Simulation summary

The neutral V_S defect (next to 1 Ca, 2 Pb and 3 Sr) in PbCaSr2S4 [P2/m] (32-atom cell, from the pure elements) was studied in PBEsol, where its defect formation energy equals 3.64 eV.